Calculated properties

Within PET-OMAD-S (machine-learned potential), ordered Hg0.75Cd0.25S in Amm2, no. 38 is found to have a formation enthalpy of -0.30 eV/atom.
Within HSE, LiLa2AuO2S2 in P-4m2 is found to have a formation enthalpy of -2.35 eV/atom.
Within RPA@r²SCAN, ScB2N3 in P63/m, no. 176 is found to have a formation enthalpy of -1.04 eV/atom.
ordered Cd0.5Hg0.5Se in P3m1, no. 156 was studied in PBEsol+D3(BJ) (remark: doubtful: it includes the strain energy of another functional's geometry), where its formation enthalpy equals -0.30 eV/atom.
Within PET-MAD-S 1.6 (machine-learned potential), PdS2Br6 in P-1 (remark: doubtful: it includes the strain energy of another functional's geometry) is found to have a formation enthalpy of -0.31 eV/atom.
Within vdW-DF-cx, SnP4S7 in P-3m1, no. 164 is found to have a formation enthalpy of -0.19 eV/atom.
Within HSE, W2Mo8AlNi in P-1, no. 2 is found to have a formation enthalpy of 0.08 eV/atom.
Pr2Hf2O5S2 in I4/mmm, no. 139 was studied in mBEEF (remark: doubtful: it includes the strain energy of another functional's geometry), where its formation enthalpy equals -3.45 eV/atom.
Within r²SCAN, SrCaSnPbTe4 in P2/m is found to have a formation enthalpy of -1.14 eV/atom.
BeMg3Se2Te2 in Pmm2, no. 25 was studied in WC (remark: doubtful: it includes the strain energy of another functional's geometry), where its formation enthalpy equals -0.85 eV/atom.
Within DFT-LDA, InHO in P-1, no. 2 (remark: doubtful: it relaxed to a cell whose proportions differ from the given one's by over 8%) is found to have a formation enthalpy of -0.95 eV/atom.
Within rVV10, Ti6IrCu in I4/mmm, no. 139 (remark: doubtful: it includes the strain energy of another functional's geometry) is found to have a formation enthalpy of -0.29 eV/atom.